{"formula": "CH3C(CH)CH2* → CH3C(CH)CH* + H* step on a θ-CuAl2(101) slab with mixed Al/Cu termination", "xc": "optB88-vdW//rev-vdW-DF2", "remark": "not checked against measurements; the surface itself rearranges", "energy change of the surface reaction, each species adsorbed on its own [eV]": 0.30}
{"formula": "SiH3Cl* ⟶ SiH3* + Cl* on a 3.4 nm⁻² EtCp-precovered, Si-terminated CoSi2(111) surface", "case": "cell cross-section 1.49 nm^2", "xc": "rev-vdW-DF2", "remark": "this method missed its lab check on clean surfaces' barriers; the layer rearranges into a lower form than its reference; the surface itself rearranges; the layer has a lower arrangement that the search missed; no saddle, and the path may rise further", "height of the proposed path's energy maximum above the individually adsorbed products [eV]": 2.38}
{"formula": "cubic boron monoarsenide", "sg": "F-43m, No. 216", "case": "calcium on the boron site (CaB)", "xc": "HSE06", "remark": "not checked against measurements", "(0/−1) defect level above the top of the valence band [eV]": 0.70, "(0/−1) defect level below the bottom of the conduction band [eV]": 1.12}
{"formula": "dipalladium silicide (Pd2Si)", "sg": "P-62m, No. 189", "case": "vacancy-mediated lithium diffusion, substituting for Pd, as a complex with a vacant Pd site", "xc": "optB86b-vdW on r2SCAN geometries", "remark": "not checked against measurements", "solute–vacancy binding energy (positive = attractive) [eV]": 0.11}
{"formula": "amorphous multicomponent oxide with In, Ga and Zn cations in a mole ratio of 3:2:1", "case": "O atom (bonded to 3 In and 1 Zn at 2.11 to 2.22 Å), quenched structure 6, no defects", "xc": "r2SCAN with semicore states", "remark": "such values missed their lab check; a learned potential made the glass; the sign means little, as η is near 1", "¹⁷O quadrupolar coupling constant C_Q [MHz]": -3.37}
{"formula": "O vacancy with added F near the interface of nitrided SiO2 on the polar faces of 4H-SiC", "case": "0.9 Å inside the nitrided a-SiO2 layer from interface 1, the (0001) Si face of 4H-SiC", "xc": "HSE06", "remark": "one site in one model", "total spin magnetic moment (q = 0) [μ_B]": 1, "minimum bond length at the F atom (F–Si bond), charge state 0 [Å]": 1.579, "net atomic charge on the F atom from IAO population analysis, charge state 0 [e]": -0.54, "largest Hirshfeld atomic magnetic moment, on Si, in charge state 0 [μ_B]": 0.58}
{"formula": "reconstructed C54 TiSi2(001) slab with 11.5 F per nm² adsorbed", "case": "1.57 nm^2 surface supercell", "xc": "r2SCAN+rVV10", "remark": "a rebuilt layer, which a real surface needn't reach", "number of back bonds broken in the simulation cell": 40}
{"formula": "H-terminated Si(111) (one H per surface Si) after addition of 2.6 HF per nm²", "case": "recoil ejection of Si2HF3 from the surface, 15.97 eV center-of-mass recoil of Si2HF3 along the outward normal, with its Si atom 2.96 Å below the highest atom and 2 Si-Si bonds to the substrate, cell area 1.15 nm², T = 0 K, one trajectory", "xc": "r2SCAN molecular dynamics", "instantaneous restoring force experienced by the Si2HF3 moiety at time 80.8 fs [eV/Å]": 0.82}